Crystal	System	Theory	Remark	Result
α-cristobalite SiO₂(101) with a single-silanol density of 4.9 nm⁻²	reaction Sn-O-H* + TiCl4 → Sn-O-TiCl3* + HCl (next cycle's ligand exchange; following O-H* + SnCl4 → O-SnCl3* + HCl and then O-SnCl3* + H2O → O-SnCl2(OH)* + HCl and then O-SnCl2(OH)* + H2O → O-SnCl(OH)2* + HCl and then O-SnCl(OH)2* + H2O → O-Sn(OH)3* + HCl; the grafted Sn is bonded to one O and one OH of the surface), cell area 1.63 nm²	HSE06-D3(BJ)//r2SCAN+rVV10	the starting surface has a lower form	lowest unoccupied orbital energy of the slab on the vacuum scale after the step, once any gaseous product has left -3.50 eV
Ge(111) with a single hydrogen atom chemisorbed on each first-layer germanium atom	etch step (*Ge)SiHCl2 + H2O(g) → *GeH + SiHCl2(OH)(g) (H2O breaking the last Si-Ge back bond), cell area 1.25 nm²	HSE06-D3(BJ)//r2SCAN+rVV10	its k-points omit Γ, so the gap may be too wide	lowest unoccupied orbital energy ε_LUMO of the slab relative to E_vac (post-step, any volatile product removed) -3.05 eV